First-principles data

Formula  Case  Theory  Remark  Result
t-ZrO2 (112) slab in vacuum (P42/nmc, 8 cation layers)  both surfaces with 3 × (2 F in place of one O) per 37 Å² cell each, indexed to a 3.6 Å × 3.6 Å × 5.2 Å cell  one-shot HSE06 on r2SCAN+rVV10 orbitals and geometries  not checked against measurements; it may have no barrier to the lower form; only metastable; the k-mesh can miss a band edge  ionization energy averaged over both surfaces 10.57 eV; electron affinity χ (two-surface average) 4.54 eV; computed electronic band gap (counting any surface states) 6.03 eV
slab model of the orthorhombic Pca21 HfO2 (101) surface (free-standing, 8 cation layers)  polarization along c, H2O adsorbed on both sides, 3 per side per 36 Å² surface cell  one-shot HSE06 on r2SCAN+rVV10 orbitals and geometries  this method missed its lab check; it may have no barrier to the lower form; sensitive to the arrangement of H; only metastable; the k-mesh can miss a band edge  IP (bulk VBM, P⁺ surface) 5.18 eV; ionisation energy from the bulk band edge (polarisation's negative face) 8.27 eV
a free-standing (011) film of 4 cation layers cut from monoclinic (P21/c) Hf0.5Zr0.5O2  Hf and Zr in alternate planes, bare  HSE06 on r2SCAN+rVV10 geometries  not checked against measurements; the k-mesh can miss a band edge  ionization energy averaged over both surfaces 7.12 eV; electron affinity χ (two-surface average) 1.73 eV; computed electronic band gap (counting any surface states) 5.38 eV